First-principles data

When AsO8Tl2V (Amm2) is calculated with r2SCAN+rVV10 (remark: no self-trapped carrier was found), the electron self-trapping energy is 0.00 eV.

We ran DFT-r2SCAN on PaVO5 (P21/c) and found that its crystal density is 6.32 g/cc, its ΔE vs. competing phases is -31 meV per atom and its cohesive energy of the solid is 6.77 eV atom⁻¹.

We ran DFT-r2SCAN on the (01-12) surface of Ba2CaB2N4 (R-3m) (remark: may be polar) and found that its surface energy γ is 1.04 J m⁻².

When Co5Si (P6_3/mmc) is calculated with DFT-r2SCAN, the magnetic moment per atom is 1.25 μ_B/atom.

We ran DFT-r2SCAN on Nb5Te (Cmmm) and found that its formation energy from the elements is -0.10 eV atom⁻¹.

When Co_{Zn} in willemite (zinc silicate) is calculated with the study of a defect (r2SCAN, against HSE06's band edges), the defect formation energy E_f (E_F at midgap, most favorable chemical potentials) is 0.13 eV.

We ran DFT-r2SCAN on the (02-21) surface of Mg3Hf4Co4Cu3Sb7 (R3) (no spin) (remark: may be polar) and found that its surface energy γ is 1.46 J m⁻².

When Pd33Se4 (Amm2) is calculated with r2SCAN+rVV10, the crystal density is 10.70 g/cc, the ΔE vs. competing phases is 32 meV per atom, the cohesive energy of the solid is 4.32 eV atom⁻¹ and the total density of states (TDOS) at E_F is 1.16 per eV per atom.